Calculated properties

hydroxylated monoclinic ZrO2(-111), with 4.5 bridging OH per nm², reaction O-Hf(NMe2)3* + H2O → O-Hf(NMe2)2(OH)* + HNMe2 (co-reactant's ligand exchange; following O-H* + Hf(NMe2)4 → O-Hf(NMe2)3* + HNMe2; the grafted Hf is bonded to two O of the surface), 1.33 nm² cell by r²SCAN+rVV10 → difference in zero-point energy between the transition state and the adsorbed state -0.10 eV, zero-point vibrational energy (ZPVE) correction to the TS energy, relative to the separated reactants 0.02 eV, ZPE correction to the adsorption energy of the unreacted adsorbed state 0.12 eV, difference in zero-point energy between the separated products and the separated reactants (products minus reactants) 0.10 eV
Si(100)-(2×1), with one H on each dimer atom, etch step (*Si)2(*SiH)SiH + HCl(g) → (*Si)2SiHCl + *SiH2 (HCl breaking the Si-Si dimer bond; biaxially strained by -2%), 1.14 nm² cell by r²SCAN+rVV10 (remark: its k-points omit Γ, so the gap may be too wide) → slab valence band maximum (VBM) including surface states, relative to vacuum, before reaction -5.05 eV, lowest unoccupied level of the slab relative to the vacuum level before reaction -3.39 eV
gaseous MoMe(CO)2⁻, triplet, anion of: dicarbonyl(methyl)molybdenum by ωB97X-D3(BJ) (remark: a ground state's spin is unsure) → lowest Hirshfeld spin population among the carbonyl ligands 0.04, highest Hirshfeld spin population among the CO ligands 0.10
reaction ZrCp2* → Zr(cyclo[CCHCHCHCH])(Cp)* + H* on Si-terminated ZrSi2(021) (axes c < a < b) by rev-vdW-DF2 (remark: this method puts whole depositions too far uphill) → ΔE_rxn (species adsorbed separately) -1.19 eV
amorphous HfO2 with 6.7 F per nm², surface Hf atom (bonded to 6 O, and to O of the adsorbate; 3.8 Å below the adsorbate-free surface's top heavy atom) beside reacted MoO2Cl2 (split into ClMoO2 (on Hf and O) and Cl (on Hf)), coverage 0.84 per nm² by PBEsol ΔSCF on r²SCAN+rVV10 geometries (remark: its lab check passed, but had no case like this; one small patch, and a learned potential made the glass; the surface is metastable, as it has a lower form; its calibration, in a metal, may not carry over; other products may be lower; less sure for a transition metal in a compound) → Hf 4f7/2 core-level binding energy (CLBE, from the surface's pre-adsorption vacuum level, aligned to one measured peak) 21.76 eV
inward diffusion of C at the Rh(100) surface, 1.7 C atoms/nm², from its most stable site on the surface to that up to 2.15 Å deep by BEEF-vdW on rescaled rev-vdW-DF2 geometries → overall energy barrier without zero-point correction 1.70 eV
pristine Ru(0001), reaction AlMe3 → AlMe2* + Me* (AlMe3 = trimethylaluminium) at a full inhibitor layer of butanethiol (bound by BuSH → C4H9S* + ½ H2; 5.7 per nm²), less one molecule per cell,, supercell area of 1.57 nm² by rev-vdW-DF2//r²SCAN+rVV10 (remark: not checked against measurements; the top may be a constrained point on the way into the layer) → TS energy relative to separated reactants -0.26 eV
hexagonal La2O3 in P-3m1, Zn on the La site (ZnLa), net magnetization 3 μB (q = +2), 2 μB (q = +1) by DD-r²SCAN (remark: the same atoms are lower as another defect; the spin is unsure; the host itself traps this carrier about as well) → (+2/+1) CTL above the VBM 1.06 eV, (+2/+1) CTL below the CBM 4.97 eV
WC in P-6m2 by r2SCAN (remark: not checked against measurements) → bulk ballistic conductance per unit area along [10-10] at 300 K 0.264 ×10¹⁵ S/m²
gas-phase reaction BiH2(nPr) → BiH + C3H8 by ωB97M-V//PBE0-D3(BJ) (remark: not checked against measurements; spin-orbit coupling is treated only roughly) → molar enthalpy of reaction, Δ_rH_m, at 298 K -25.8 kJ/mol, reaction Gibbs energy, ΔrG, at T = 298 K and p = 1 bar -64 kJ/mol, reaction Gibbs energy, ΔrG, at T = 500 K and p = 1 bar -91 kJ/mol, reaction Gibbs energy, ΔrG, at T = 700 K and p = 1 bar -116 kJ/mol
non-crystalline SiO2 of normal mass density from a bond-switching simulation, one NH3 molecule, diffusion bottleneck in one simulation cell, ring of 8 Si + 8 O, center 1.9 Å from the nearest unperturbed host atom, closest contact d(N–Si) = 2.04 Å by transition-state theory on r²SCAN+rVV10 (remark: not checked against measurements; the glass is a bond-switching model; may hold only below about 10^1 Pa; uncertain by an order of magnitude or more; a real film may be far more permeable) → base-10 logarithm of the gas permeability of that cell in mol/(m·s·Pa) at 25 °C in the dilute limit -25.0
HCHO on Ir(211) by rev-vdW-DF2 (remark: this method missed its lab check on binding energies) → G_ads (harmonic), 10 Pa, 200 °C -0.53 eV, G_ads (harmonic), 10 Pa, 300 °C -0.27 eV, G_ads (harmonic), 10 Pa, 400 °C -0.02 eV
amorphous In-Zn oxide (In:Zn = 1:3), Zn atom (bonded to 4 O; 2.63 Å from the defect) at interstitial H (charge +1; as a hydroxyl; nearest metals Zn at 2.3 Å, Zn at 2.4 Å, Zn at 2.4 Å, Zn at 2.6 Å and Zn at 2.6 Å) by HSE06 on r²SCAN geometries (remark: such values missed their lab check; a learned potential made the glass) → C_Q (e²qQ/h) of ⁶⁷Zn 10.9 MHz
amorphous InGaZnO4 (cooled at 3 K/ps), Ga atom (bonded to 4 O; 3.49 Å from the defect) at interstitial H (charge -1; as H on metal; nearest metals In at 1.9 Å, In at 2.0 Å, Ga at 2.7 Å, Ga at 2.8 Å and Zn at 3.0 Å) by HSE06 on r²SCAN geometries (remark: such values missed their lab check; a learned potential made the glass; usually not the lowest form at this charge; the sign means little, as η is near 1) → ⁷¹Ga quadrupolar coupling constant C_Q -14.7 MHz
4H-SiC, Er substitutional on C, 4H, C k site, +3 charge state, off-center Er, resembling a vacancy–interstitial pair by r²SCAN + T-matrix (remark: not checked against measurements; the defect's scattering is probably a little low; a weak resonance can come from the cell's size) → ν_res for phonon scattering 2.9 THz
the gas-phase dissociative ionization e⁻ + GaMe(hfac) → GaMe⁺ + hfac + 2 e⁻, hfac: hexafluoroacetylacetonato by B2GP-PLYP-D3(BJ)//ωB97X-D3(BJ) (remark: not checked against measurements) → Eth (thermochemical, 0 K) 11.28 eV